Calculations on the reactant complex of the gas-phase insertion ScBr3 + SiCl2 → Sc(SiBrCl2)Br2 (singlet) with PBE0-D3(BJ)//ωB97X-D3(BJ) (remark: not checked against measurements) yield an enthalpy relative to the separated reactants at 298 K of -130.4 kJ/mol. Calculations on the product complex of the gas-phase ligand exchange Ni(acac)2 + AlCl3 → Ni(acac)Cl + Al(acac)Cl2 (triplet; acac: acetylacetonate) with PW6B95-D3(BJ)//ωB97X-D3(BJ) (remark: not checked against measurements; a ground state's spin is unsure) yield an enthalpy relative to the separated reactants at 298 K of -197.4 kJ/mol. Calculations on the product-side complex on the gas-phase abstraction pathway from MoI4 + H to MoI3 + HI (quartet) with PBE0-D3(BJ)//ωB97X-D3(BJ) (remark: not checked against measurements) yield an enthalpy relative to the separated reactants at 298 K of -92.4 kJ/mol. Calculations on the product complex of the gas-phase protolysis Rh(acac)3 + HI → Rh(acac)2I + Hacac (singlet; Hacac: acetylacetone (enol), acac: acetylacetonate) with PBE0-D3(BJ)//ωB97X-D3(BJ) (remark: not checked against measurements) yield an enthalpy relative to the separated reactants at 298 K of -64.2 kJ/mol. With r²SCAN-D4//ωB97X-D3(BJ), we obtain for the product complex of the gas-phase protolysis Rh(Me-amd)(CO)2 + HCl → RhCl(CO)2 + HMe-amd (singlet; HMe-amd: N,N'-dimethylacetamidine, Me-amd: N,N'-dimethylacetamidinate) (remark: not checked against measurements) an enthalpy relative to the separated reactants at 298 K of -131.5 kJ/mol. With PBE0-D3(BJ)//ωB97X-D3(BJ), we obtain for the product complex of the gas-phase reaction Al(CH3CH(CH3)O)(CH3)2 + SiH3OH → Al(OSiH3)(CH3)2 + CH3CH(CH3)OH (singlet; second reactant: a molecular model of a lone silanol, in its smallest model; surface modeled: silica) (remark: not checked against measurements) an enthalpy relative to the separated reactants at 298 K of -117.3 kJ/mol. Calculations on an intermediate of the gas-phase oxidative addition RuCl2(CO)2 + H2 → RuH2Cl2(CO)2 (singlet, with both the old and the new bonds) with PW6B95-D3(BJ)//ωB97X-D3(BJ) (remark: not checked against measurements) yield an enthalpy relative to the separated reactants at 298 K of -25.3 kJ/mol. With PBE0-D3(BJ)//ωB97X-D3(BJ), we obtain for the reactant complex of the gas-phase reaction Al(CH3)3 + SiF(OSiH3)3 → Al(CH3)2F + Si(CH3)(OSiH3)3 (singlet; second reactant: a molecular model of a fluoride; surface modeled: silica) (remark: not checked against measurements) an enthalpy relative to the separated reactants at 298 K of -50.8 kJ/mol. Calculations on a ligand-transfer intermediate in the gas-phase reaction HfF4 + BH3 → HfHF3 + BH2F (singlet, with both the old and the new bonds) with PBE0-D3(BJ)//ωB97X-D3(BJ) (remark: not checked against measurements) yield an enthalpy relative to the separated reactants at 298 K of -73.4 kJ/mol. With ωB97M-V//ωB97X-D3(BJ), we obtain for the reactant complex of the gas-phase ligand exchange SiHCl3 + Al(C2H5)3 → SiCl3CH2CH3 + AlH(C2H5)2 (singlet) (remark: not checked against measurements) an enthalpy relative to the separated reactants at 298 K of -24.6 kJ/mol. With PBE0-D3(BJ)//ωB97X-D3(BJ), we obtain for the product complex of the gas-phase ligand exchange Ta(CH3)3Cl2 + AlH3 → TaH(CH3)3Cl + AlH2Cl (singlet) (remark: not checked against measurements) an enthalpy relative to the separated reactants at 298 K of -119.3 kJ/mol. Calculations on the reactant complex of the gas-phase oxidative addition MoCp(CO)(NO) + Si2H6 → Mo(SiH3)2Cp(CO)(NO) (singlet) with r²SCAN-D4//ωB97X-D3(BJ) (ωB97X-V for some structures) (remark: not checked against measurements) yield an enthalpy relative to the separated reactants at 298 K of -161.4 kJ/mol. Calculations on the exit-channel complex of the gas-phase TaI5 + Al(C2H5)3 → Ta(C2H5)I4 + Al(C2H5)2I ligand exchange (singlet) with r²SCAN-D4//ωB97X-D3(BJ) (remark: not checked against measurements) yield an enthalpy relative to the separated reactants at 298 K of -90.9 kJ/mol. Calculations on the product complex of the gas-phase ligand exchange GaF3 + Al(CH3)2Cl → GaClF2 + Al(CH3)2F (singlet) with PW6B95-D3(BJ)//ωB97X-D3(BJ) (remark: not checked against measurements) yield an enthalpy relative to the separated reactants at 298 K of -235.8 kJ/mol. Calculations on the exit-channel complex of the gas-phase MoO2Cl2 + Al(C2H5)3 → MoO2(C2H5)Cl + Al(C2H5)2Cl ligand exchange (singlet) with ωB97M-V//ωB97X-D3(BJ) (remark: not checked against measurements) yield an enthalpy relative to the separated reactants at 298 K of -175.3 kJ/mol. Calculations on the reactant complex of the gas-phase oxidative addition Ru(cymene) + HCl → RuH(cymene)Cl (triplet; cymene: p-cymene) with PBE0-D3(BJ)//ωB97X-D3(BJ) (ωB97X-V for some structures) (remark: not checked against measurements) yield an enthalpy relative to the separated reactants at 298 K of -50.1 kJ/mol. With PBE0-D3(BJ)//ωB97X-D3(BJ), we obtain for the reactant complex of the gas-phase reaction Hf(CH3O)3Cp + B(OH)(OSiH3)2 → Hf(OB(OSiH3)2)(CH3O)3 + CpH (singlet; second reactant: a molecular model of boron's hydroxyl; surface modeled: silica) (remark: not checked against measurements) an enthalpy relative to the separated reactants at 298 K of -74.7 kJ/mol. Calculations on the reactant complex of the gas-phase ligand exchange Ni(tmeda)Cl2 + AlH3 → NiH(tmeda)Cl + AlH2Cl (triplet; tmeda: tetramethylethylenediamine) with PW6B95-D3(BJ)//ωB97X-D3(BJ) (remark: not checked against measurements) yield an enthalpy relative to the separated reactants at 298 K of -98.0 kJ/mol. Calculations on the reactant complex of the gas-phase oxidative addition Ru(dmbd)(CO)2 + HI → RuH(dmbd)I(CO)2 (singlet; dmbd: 2,3-dimethylbutadiene) with ωB97M-V//ωB97X-D3(BJ) (remark: not checked against measurements) yield an enthalpy relative to the separated reactants at 298 K of -67.2 kJ/mol. With PBE0-D3(BJ)//ωB97X-D3(BJ), we obtain for the reactant complex of the gas-phase abstraction CuCl + SiCl3 → Cu + SiCl4 (doublet) (remark: not checked against measurements) an enthalpy relative to the separated reactants at 298 K of -127.5 kJ/mol. With PW6B95-D3(BJ)//ωB97X-D3(BJ), we obtain for the reactant-complex minimum on the gas-phase potential energy surface for CH3CH2OH + Si(OCH3)(OSiH3)3 → CH3OH + Si(OSiH3)3(OCH2CH3) (singlet; second reactant: a molecular model of a methoxy group; surface modeled: silica) (remark: not checked against measurements) an enthalpy relative to the separated reactants at 298 K of -32.8 kJ/mol. With ωB97M-V//ωB97X-D3(BJ), we obtain for an intermediate of the gas-phase oxidative addition Ru(dmbd)(CO)2 + H2 → RuH2(dmbd)(CO)2 (singlet, with both the old and the new bonds; dmbd: 2,3-dimethylbutadiene) (remark: not checked against measurements) an enthalpy relative to the separated reactants at 298 K of -77.8 kJ/mol. Calculations on the product complex of the gas-phase protolysis Ni(CH2CHCH2)Cp + HCOOH → Ni(HCOO)Cp + CH3CHCH2 (singlet) with PW6B95-D3(BJ)//ωB97X-D3(BJ) (remark: not checked against measurements) yield an enthalpy relative to the separated reactants at 298 K of -53.3 kJ/mol. With ωB97M-V//ωB97X-D3(BJ), we obtain for the reactant complex of the gas-phase protolysis MoO2Br2 + H2O2 → MoO2(OOH)Br + HBr (singlet) (remark: not checked against measurements) an enthalpy relative to the separated reactants at 298 K of -35.3 kJ/mol.